Computed values

At the LAK ΔSCF on r2SCAN geometries level, an O atom (neighbours Zn at 1.98 Å (which has 3 O), Zn at 1.99 Å (4 O), Zn at 2.02 Å (4 O), In at 2.30 Å (6 O); 2.33 Å from the defect) at an O vacancy holding one H (charge +1; as H on metal; the missing O was bonded to 4 Zn; nearest metals Zn at 1.9 Å, Zn at 1.9 Å, Zn at 1.9 Å, Zn at 2.2 Å and Ga at 3.4 Å) in amorphous phase of In-Ga-Zn-O with 5:1:6 cation stoichiometry (remark: not checked against measurements; a learned potential made the glass; without the cell's charged background, about 0.2 eV higher per unit of positive charge) shows a core-level O 1s binding-energy shift (relative to its element's mean in the defect-free film) of 0.46 eV.
At the r2SCAN on HSE06 geometries level, a C-for-O substitution complexed with a Hf-for-Zr substitution (C_O–Hf_Zr) in monoclinic zirconia (charge -1, spin 1/2, on the O site with 4 Zr at a mean 2.21 Å, about C1 symmetry, nucleus: Zr with 6 O at 2.06 to 2.33 Å and 1 C at 2.19 Å, 2.19 Å from the atom with the most spin) (remark: this charge is never the stable one; the isotropic part lacks core polarization; in a test radical the isotropic part was over 25% off the all-electron value) shows an axial ⁹¹Zr hyperfine coupling b (A∥ = a + 2b) of -7.28 MHz.
At the LAK on r2SCAN geometries level, a Zn atom (bonded to 4 O; 3.56 Å from the defect) at interstitial H (charge -1; as H on metal; nearest metals Ga at 1.7 Å, Zn at 1.7 Å, Zn at 2.7 Å, Ga at 3.3 Å and Ga at 3.3 Å) in InGaZnO4 (amorphous) (remark: such values missed their lab check; a learned potential made the glass; usually not the lowest form at this charge; includes a lasting rearrangement of the glass) shows a quadrupole coupling C_Q of ⁶⁷Zn of -24.0 MHz.
At the HSE06 hybrid DFT level, an As-on-Ga antisite defect complexed with a Ga vacancy defect (As_Ga–Vac_Ga) in ZB gallium arsenide (net spin moment: 2 μB for charge +1, 1 μB for charge 0) (remark: the same atoms are lower as another defect; the spin is unsure) shows a mass-weighted displacement ΔQ between the charge states (+1/0) of 3.03 amu^½ Å and a largest displacement of an atom between the charge states (+1/0) of 0.13 Å.
At the B3LYP-D4/C-PCM level, the aqueous cleavage of the Si-Ge bond of Si(OH)F2-GeH3 (a cluster model of SiGe) by HF2⁻ (3 further explicit waters, etchant at 1 mol/L, associative path) (remark: this method missed its lab check; ωB97M-V's barriers for Ge and SiGe are far above those from measured etch rates) shows a Gibbs energy rise at 25 °C (between the two points that set ωB97M-V's barrier) of 49.0 kJ/mol.
According to DD-PBE0 on HSE06 geometries, a Li-for-Al substitution complexed with a Si-for-Al substitution (Li_Al–Si_Al) in wurtzite aluminum nitride (charge 0, spin 1/2, about C1 symmetry, nucleus: Al with 4 N at 1.87 to 1.91 Å, 1.89 Å from the atom with the most spin, the higher in isotropic coupling's size of 2 such) has a quadrupole coupling eQVzz/h of ²⁷Al of 5.09 MHz and a net spin on the atom (in its Voronoi cell) of -0.003 electrons.
At the LAK on r2SCAN geometries level, Zn2SnO4 (P4122) with Zr on 3.12% of the Zn sites (7.7×10²⁰ cm⁻³) (periodic array of neutral dopants, site beside 6 O, at the undoped r2SCAN lattice, site symmetry 2, no spin-orbit coupling) (remark: not checked against measurements; another form is close in energy, and other methods may prefer it) shows a dopant scattering potential for electrons (rms matrix element times cell volume, between states 0.63 Å⁻¹ apart and 1.11 eV from the band edge) of 55 eV Å³.
At the r2SCAN+rVV10 level, the etch step Br(g) → Br (on its neighbour Si), with the surface's Si-Si parted (the first reaction of Br• near the Si-Si chain bond of (*Si)(*SiF)2SiF) on (110) surface of silicon with one F atop every top-layer Si atom (periodic surface cell, 1.25 nm² in area) (remark: not checked against measurements; without the halogen atom's spin-orbit coupling) shows a reaction energy (from the separated reactants to the product) of -1.30 eV.
According to LAK on r2SCAN geometries, a Ga atom (neighbours O at 1.89, 1.91, 1.93 and 2.09 Å; H at 1.62 Å; nearest metal Ga at 3.08 Å; 1.62 Å from the defect) at interstitial H (charge -1; as H on metal; nearest metals Ga at 1.6 Å, Ga at 2.3 Å, Ga at 2.8 Å, Ga at 2.9 Å and Zn at 3.0 Å) in amorphous oxide of Ga and Zn in the atomic ratio 5:1 (remark: such values missed their lab check; a learned potential made the glass; usually not the lowest form at this charge; the sign means little, as η is near 1) has a quadrupole coupling C_Q of ⁷¹Ga of 12.3 MHz and a field-gradient asymmetry η of 0.92.
According to ωB97X-D3(BJ), the transition state of the gas-phase abstraction Al(CH3CH(CH3)O)(CH3)2 + O → Al(CH3C(CH3)O)(CH3)2 + OH (triplet path) has a magnitude of the imaginary frequency of 881 cm-1, a Al-O distance (additional bond between the two reactants) of 1.74 Å, a Al-O Mayer bond order (additional bond between the two reactants) of 1.16, a total Hirshfeld charge on the first reactant's atoms of 0.37 e and a net spin population on the first reactant's atoms of 1.32.
At the rev-vdW-DF2 level, RuH adsorbed on Al/Ru-terminated RuAl(110) (remark: this method missed its lab check) shows a formation energy (against Ru(s) and H2(g)) of 1.26 eV.
At the rev-vdW-DF2 level, Sb substituting for one Ti atom at a depth of 0.2 Å in Si/Ti-terminated Ti5Si3(0001) (remark: this method missed its lab check on pure metals; not fully relaxed) shows a substitution energy (Sb taken from gaseous SbH3 minus 3/2 H2, Ti returned to solid Ti) of -1.38 eV and a segregation energy (from the like site 5.1 Å deep, negative if this site is favored) of -2.43 eV.
At the r2SCAN+rVV10 level, SiH2(NHtBu)2 adsorbed on Si0.5Ge0.5(100), with OH on each dimer's Si and H on its Ge, on alternate sides of the row (associative (non-dissociative) adsorption at 0.41 nm⁻²) (remark: not checked against measurements; one random arrangement of the alloy) shows an adsorption energy (negative if bound) of -1.05 eV.
At the r2SCAN+rVV10 level, an O atom (bonded to O, and to Si of the surface) of intact adsorbed O3 on dehydrated amorphous SiO2 with strained, exposed Si sites and 1.4 free OH/nm² (0.69 nm⁻² coverage) (remark: one small patch, and a learned potential made the glass; the surface is metastable, as it has a lower form) shows a bond length O-O of 1.46 Å, a bond length O-Si (to the surface) of 1.75 Å and a height above the adsorbate-free surface's top heavy atom of 0.1 Å.
According to HSE06 hybrid DFT, near-interfacial V_O defect with one F atom added, a-ZrO2 on a-Al2O3 (0.1 Å from interface 1 on the amorphous Al2O3 side) (remark: one site in one model; not checked against measurements) has a binding energy (positive if bound) relative to a free F atom (charge -1 before and after) of 6.23 eV and a binding energy (positive if bound) relative to a free F atom (Fermi level at the CBM of amorphous ZrO2) of 6.23 eV.
According to DFT-LDA, ZB GaN containing 4.17% lithium and 8.33% titanium (cation basis) (zero stress, one Ga42Ti4Li2N48 special quasirandom structure (SQS)) (remark: not checked against measurements) has a lattice constant a of 4.467 Å.
According to ωB97M-V//ωB97X-D3(BJ), the gas-phase dissociation Y(NH2)(NEtMe)2⁻ → Y(NEtMe)2⁻ + NH2 (remark: not checked against measurements) has a dissociation energy at 0 K of 3.75 eV.
According to r2SCAN+rVV10, the isolated Au adatom on Mg(0001) at an A step (square microfacet) (remark: the adatom is metastable, as it's lower once it enters or rearranges the surface) has an energy at the step's foot relative to the terrace of -0.930 eV.
According to r2SCAN+rVV10//rev-vdW-DF2, the reaction Ir(hfac)(CO)2(g) + NH3(g) → Ir(s) + 2 CF3CHO(g) + HCN(g) + 2 CO(g) + 1/2 H2(g) (hfac: hexafluoroacetylacetonate) (remark: this method missed its lab check, putting depositions too far uphill) has an electronic reaction energy of 4.55 eV, a reaction free energy with each gas at 1 bar (200 °C) of 1.35 eV, a reaction free energy with each gas at 1 bar (300 °C) of 0.76 eV and a reaction free energy with each gas at 1 bar (400 °C) of 0.19 eV.
At the LAK on r2SCAN geometries level, an O atom (bonded to 2 In and 1 Zn; 3.78 Å from the defect) at interstitial H (charge -1; as H on metal; nearest metals Zn at 1.7 Å, In at 1.8 Å, Zn at 2.8 Å, Ga at 3.1 Å and In at 3.2 Å) in amorphous In-Ga-Zn oxide (In:Ga:Zn = 3:1:1) (remark: such values missed their lab check; a learned potential made the glass; usually not the lowest form at this charge) shows a quadrupole coupling C_Q of ¹⁷O of 4.71 MHz.
According to PBE0-D3(BJ)/SMD//B3LYP-D4, HF-mediated Si–O bond scission in aqueous SiF3-OHf(OH)3 (a molecular model of hafnium silicate) (explicit solvation by 3 further H2O, 1 mol dm⁻³ etchant, by an associative mechanism) (remark: this method missed its lab check; the change with temperature is unreliable; the metal has fewer neighbors than in many solids, so may react far more easily than its film; the metal may hold too few waters; forms with a further bridge, which can be much lower, were left out) has a log10 of the Eyring rate per bond in s⁻¹ (80 °C, 1 mol/L of etchant) of 7.0.
At the optB88-vdW//rev-vdW-DF2 level, Rh(cyclo[C(CH2)CHCHCHCH]) adspecies on the (100) surface of rhodium (remark: the same calculation in rev-vdW-DF2 missed its lab check; an adsorbate's ring lies on the surface, and has nearly left its metal) shows a formation energy (against Rh(s), CH4(g) and H2(g)) of 4.71 eV.
At the r2SCAN with HSE06 band edges level, a P-for-Be substitution (P_Be) in wurtzite beryllium oxide (at the chemical-potential limit giving the lowest formation energy, Δμ(P) = 0 eV, Δμ(Be) = -2.5 eV (elemental references)) (remark: an unsure finite-size correction; not checked against measurements) shows a formation energy with Fermi level at valence band top (charge -4) of 37.29 eV and a formation energy with Fermi level at valence band top (charge -5) of 45.58 eV.
According to GGA-PBEsol, titanium diffusion along the (10-12)[1-210] symmetric tilt grain boundary in hexagonal close-packed ruthenium (remark: the same calculation in r2SCAN missed its lab check) has an energy of the substitutional Ti above the most stable state of Ti there of 0.00 eV, an energy of the pair of substitutional Ti and a vacancy on Ru sites above the most stable state of Ti there of 1.57 eV and an energy of the Ti interstitial or interstitialcy above the most stable state of Ti there of 4.03 eV.